DFT results

At the vdW-DF-cx level, NaAlSi (space group P4/nmm) (remark: without LO-TO splitting) shows a top zone-centre optical mode of 398 cm^-1.
According to SevenNet-l3i5 (machine-learned potential), cubic GaMn (space group Pm$\bar{3}$m) (remark: not the ground state) has a V/N of 13.0 Å³ per atom.
According to PBE+D3, 4H-SZn (space group P6$_3$mc) (P63mc (form 1) before relaxation) has an E$_f$ of -0.90 eV atom⁻¹. As measured, SZn (sphalerite, F-43m) has a formation enthalpy of -202.9 kJ/mol (298 K).
At the DFT (PBE) level, rhombohedral Bi$_4$Mn$_4$Ti$_5$ (space group R3m) shows a V/N of 19.2 Å³ per atom.